At the r2SCAN molecular dynamics level, the recoil ejection of HfCl from the surface of hydroxylated monoclinic HfO2(001), with 7.6 bridging OH per nm², then modified (OH replaced by Cl: 0.9 per nm²) (Hf at z_top − 1.80 Å (z_top = highest atom), HfCl kicked as one unit along the outward normal with its shared ligands, bonded to the surface via 5 Hf-O and 1 Cl-Hf, A = 1.06 nm², T = 0 K, 18.21 eV recoil, single trajectory, fragment = kicked atoms + ligands that went with them − any that came off) (remark: may be off, as the trajectory didn't conserve energy well) shows a restoring (binding) force on the ejecting fragment at 140.8 fs of -2.02 eV/Å, a restoring (binding) force on the ejecting fragment at 172.3 fs of -0.13 eV/Å, a restoring (binding) force on the ejecting fragment at 205.3 fs of 2.46 eV/Å, a restoring (binding) force on the ejecting fragment at 242.83 fs of 1.48 eV/Å, a restoring (binding) force on the ejecting fragment at 283.3 fs of -0.38 eV/Å and a restoring (binding) force on the ejecting fragment at 322.3 fs of -0.24 eV/Å.

At the r²SCAN level, a Ti-on-Ir substitution in iridium oxide (IrO2) (space group P4_2/mnm) shows a Ti Bader charge of 2.34 e, a magnetic moment on the Ti atom of 0 Bohr magnetons, a relaxation volume of -0.6 Å³ and a shortest Ti-O interatomic distance of 1.96 Å.

According to HSE06 on r2SCAN geometries, a Ga atom (bonded to 4 O; 3.80 Å from the defect) at an O vacancy holding two H (charge +2; as one H on metal and a hydroxyl; the missing O was bonded to 1 In, 1 Ga and 1 Zn; nearest metals Zn at 1.9 Å, Ga at 1.9 Å, In at 2.3 Å, Ga at 3.3 Å and In at 3.7 Å) in amorphous 3:2:1 indium-gallium-zinc oxide (remark: such values missed their lab check; a learned potential made the glass) has a ⁷¹Ga NMR quadrupolar coupling parameter C_Q of -19.4 MHz.

According to binary-encounter-Bethe (BEB) theory on G0W0 levels//ωB97X-D3(BJ), gaseous NiH2 (name: nickel dihydride) (remark: not checked against measurements; a ground state's spin is unsure) has a total ionization cross section at an incident electron energy of 70 eV of 4.32 Å², a total ionization cross section at an incident electron energy of 100 eV of 4.45 Å², a total ionization cross section at an incident electron energy of 200 eV of 4.06 Å², a total ionization cross section at an incident electron energy of 500 eV of 2.80 Å² and a total ionization cross section at an incident electron energy of 1000 eV of 1.84 Å².

According to r²SCAN, a defect pair of an Al substitutional and interstitial O in Ge-I (at the measured lattice, charge -1, Cs symmetry, atom: the defect's Al, with 1 O and 3 Ge as neighbours) has a largest wavenumber from the one-atom partial Hessian (rest of the lattice frozen) of 536 cm-1, a middle principal Einstein frequency of the atom with the rest of the lattice held fixed of 347 cm-1 and a lowest vibrational wavenumber from the single-atom partial Hessian (all other atoms frozen) of 346 cm-1.

At the RPBE on r2SCAN geometries level, interstitial Au in vanadium nitride (V2N) (space group P-31m) (remark: not checked against measurements) shows a heat of solution of Au from bulk gold of 5.95 eV.

At the r²SCAN level, a defect pair of a Be-on-Ga substitution and a Ca-on-Ga substitution in beta-Ga2O3 (space group C2/m) (q = 0, 4-fold and 6-fold coordinated Ga sites, host Ga–O bond lengths 1.84–1.87 Å and 1.94–2.08 Å, respectively) shows a QTAIM charge of a single Ga atom 4.3 Å away from the defect centre of 1.95 e and a QTAIM charge of a single O atom 4.7 Å away from the defect centre of -1.30 e.

At the optB88-vdW//rev-vdW-DF2 level, the surface reaction HCHO_ads → HCO_ads + H_ads on Ir(111) with 2.9 × 10¹⁴ cm⁻² of preadsorbed PF3 (1.03 nm² of surface per periodic cell) (remark: not checked against measurements) shows a ΔE_rxn (species adsorbed separately) of -0.57 eV.

According to rev-vdW-DF2, an adsorbed Cl atom on the Si-terminated NbSi2(10-12) surface precovered with 7.8 CH3O/nm² (1.53 nm² of surface per periodic cell) (remark: the surface itself rearranges; the layer rearranges into a higher form than its reference, and a lower one may exist) has a nearest surface Nb distance from adsorbate Cl of 2.68 Å.

According to optB88-vdW//rev-vdW-DF2, the reaction Rh(EtCp)(chd)* → Rh(cyclo[C(CHCH3)CHCHCHCH])(chd)* + H* on Rh(100) (chd: 1,3-cyclohexadiene) (remark: the same calculation in rev-vdW-DF2 missed its lab check) has a forward barrier E_a,fwd, referenced to the adsorbed reactant of 0.35 eV and an apparent activation energy relative to the gas-phase reactant of -1.51 eV.

According to r²SCAN, a Ga atom (neighbours O at 1.82, 1.83, 1.86 and 1.89 Å; nearest metal Ga at 2.90 Å; 4.24 Å from the defect) at an O vacancy with one H 2.5 Å away (charge 0; as H on metal; the missing O was bonded to 2 Ga and 1 Zn; the metals nearest to the vacant site are Ga at 1.7 Å, Ga at 1.8 Å, Zn at 2.4 Å, Ga at 2.9 Å and Ga at 3.1 Å) in a-Ga-Zn-O (cation ratio Ga:Zn = 5:1) (remark: a learned potential made the glass; this form is never the stable one in HSE06) has a s-like net spin within the atom's PAW radius of 0.001 electrons, a n_p↑ − n_p↓ within the atomic PAW sphere of 0.002 electrons and an on-site d spin population (PAW sphere) of 0.001 electrons.

According to harmonic transition-state theory on RPBE//rev-vdW-DF2, SiCl4* → SiCl3* + Cl* on Si-terminated tetragonal WSi2(112) with 8.0 Cl/nm² preadsorbed (1.24 nm² of surface per periodic cell) (remark: the surface itself rearranges; the layer has a lower arrangement that the search missed; the barrier may be too high, as the path starts above the reactants' lowest state; the layer rearranges into a higher form than its reference, and a lower one may exist; may include a further rebuilding of the surface; may be too fast, as any rise to the separated fragments isn't counted; the reactant is unbound in this method, so this means little) has a log10(k_f/s⁻¹) at 200 °C of -36.5, a log10(k_f/s⁻¹) at 300 °C of -28.1 and a log10(k_f/s⁻¹) at 400 °C of -22.2.

According to r2SCAN+rVV10, one He atom in non-crystalline La2Si2O7 (at one cell's bottleneck, in a ring of 3 La, 1 Si and 4 O atoms, centred 1.54 Å from the nearest atom of the undisturbed glass, closest contact He to O 2.30 Å) (remark: a learned potential made the glass; bonds of the glass change) has a hopping distance for the barrier crossing of 4.9 Å, a max net atomic shift over the hop (glass atoms only) of 0.6 Å, a migration energy E_m for that individual jump from its shallower side, computed with coarser settings of 0.43 eV and a saddle-point energy of that single hop relative to its lower-energy endpoint (lower-precision settings) of 0.95 eV.

According to rev-vdW-DF2, an ordered monolayer of the amine C18H39N (R-NH2 → RNH2*, R = octadecyl) on bare tetragonal SrTiO3(001), SrO-ended (4.95 molecules/nm², 3 per cell) has a number of gauche defects in the tails of 0 per cell, an average number of bonds formed with the substrate of 1 per molecule and a bond length ⟨r(N_mol–Sr_surf)⟩ of 2.74 Å.

At the G0W0@ωB97X-D3(BJ)//ωB97X-D3(BJ) level, gaseous LaCl2(NEt2) (name: dichloro(diethylamido)lanthanum) (remark: not checked against measurements) shows a binding energy of occupied level 1 counted down from the HOMO, degenerate levels counted once of 8.5 eV, a binding energy of occupied level 2 counted down from the HOMO, degenerate levels counted once of 10.2 eV, a binding energy of occupied level 3 counted down from the HOMO, degenerate levels counted once of 10.8 eV, a binding energy of occupied level 4 counted down from the HOMO, degenerate levels counted once of 11.1 eV, a binding energy of occupied level 5 counted down from the HOMO, degenerate levels counted once of 11.2 eV and a binding energy of occupied level 6 counted down from the HOMO, degenerate levels counted once of 11.2 eV.

At the optB88-vdW//rev-vdW-DF2 level, the reaction SiH3CH3* → SiH2CH3* + H* on Si-terminated IrSi(011) (axes b < a < c) precovered with 2.5 CH2CHCH2 per nm² (1.57 nm² of surface per periodic cell) (remark: not checked against measurements) shows a ΔE_rxn (species adsorbed separately) of -1.71 eV.

According to r²SCAN, a Ce-on-In substitution in zinc indium gallium oxide (ZnInGaO4) (space group R3m) (ordered model, q = +1) has a Ce displacement from the ideal lattice site of 0.05 Å.

At the HSE06 on r2SCAN+rVV10 geometries level, wz-GaN:Ca,Sn with 25% Ca and 25% Sn as percentages of all cation sites (stress-free, one Ga24Ca12Sn12N48 SQS, homogeneous ferroelectric reversal along the path through the layered-hexagonal nonpolar reference) (remark: not checked against measurements) shows an activation barrier for ferroelectric switching of 250.3 meV per formula unit.

According to PBEsol ΔSCF on r2SCAN+rVV10 geometries, a Cl atom (in Cl3Ta; bonded to Ta, and to Co and Si of the surface) of reacted TaCl5 (split into Cl3Ta (on Co and Si), Cl (on Si) and Cl (on Co and Si)) on clean CoSi2(111) surface with Si–Co–Si trilayer termination (adsorption density 0.91 nm⁻²) (remark: not checked against measurements; other products may be lower) has a ΔE_B(Cl 2p3/2) + Φ(adsorbate-free surface), relative to the average over 5 Cl bonded to Ta in gaseous TaCl5 of -1.32 eV.

At the HSE06 at r2SCAN's lattice level, Te on As's site next to interstitial H in zinc-blende GaAs (space group F-43m) (charge 0, C3v symmetry, local vibrational mode: the highest of 2, mainly a stretch of Ga-H) shows a harmonic vibrational frequency (64-site supercell, single k-point) of 1658 cm-1.

According to harmonic transition-state theory on r2SCAN+rVV10//rev-vdW-DF2, the decomposition of NiCl2* to NiCl* + Cl* over Al/Ni-terminated NiAl(110) in the presence of coadsorbed C2H5 (5.3 nm⁻²) (0.94 nm² of surface per periodic cell) (remark: the same calculation in rev-vdW-DF2 missed its lab check on clean surfaces' barriers; the layer has a lower arrangement that the search missed; the saddle has no imaginary mode on a rigid slab; counts from the reactant's rearranged layer; the top may be too high, as its layer is in a higher form than the reactant's) has a log10(reaction probability per collision from the gas) at 300 °C, site blocking by the layer ignored of 0.0.

At the r²SCAN level, a Zn atom (bonded to 4 O; 3.35 Å from the defect) at an O vacancy (charge +2; the missing O was bonded to 2 Ga and 1 Zn; nearest metals Ga at 2.1 Å, Zn at 2.1 Å, Ga at 2.5 Å, Zn at 2.8 Å and Ga at 3.1 Å) in a-Ga-Zn-O (cation ratio Ga:Zn = 2:1) (remark: not checked against measurements; a learned potential made the glass; includes a lasting rearrangement of the glass; without the cell's charged background, about 0.2 eV higher per unit of positive charge; with the core hole its sign may differ) shows a Zn 1s XPS binding energy shift (initial-state approximation) referenced to the mean of all Zn sites in the defect-free film of 0.11 eV and a Zn 1s binding energy shift in the initial-state approximation, relative to the same atom without the defect of 0.04 eV.

At the rev-vdW-DF2 level, the band of the symmetric B-H stretch of BH2 bonded to B (one mode per cell) at the reacting site after the step Si-H* + B2H6 → Si-B2H5* + H2 on Si(100)-(2×1), with one H on each dimer atom (1.2 nm² cell) (remark: the product may have lower forms) shows a harm. freq. of 2522 cm-1.

According to r²SCAN, an O atom (bonded to 2 Ga and 2 Zn; 2.52 Å from the defect) at an O vacancy with one H 3.9 Å away (charge -1; as H on metal; the missing O was bonded to 1 Ga and 3 Zn; the metals nearest to the vacant site are Zn at 1.5 Å, Zn at 1.6 Å, Zn at 1.8 Å, Zn at 2.0 Å and Zn at 3.3 Å) in a-Ga-Zn-O (cation ratio Ga:Zn = 1:2) (remark: not checked against measurements; a learned potential made the glass; metals trap two of the electrons, and in HSE06 such forms are almost never as stable as charge +1; without the cell's charged background, about 0.2 eV higher per unit of positive charge; with the core hole its sign may differ) has an O 1s XPS binding energy shift (initial-state approximation) referenced to the mean of all O sites in the defect-free film of 0.03 eV and an O 1s binding energy shift in the initial-state approximation, relative to the same atom without the defect of 0.18 eV.